DFT results

| Formula | Symmetry | System | Method | Volume [Å³/atom] |
|---|---|---|---|---|
| Pb2MgSSe2 | No. 44 | +1.5% uniaxial strain parallel to [100] | PBEsol | 25.0 |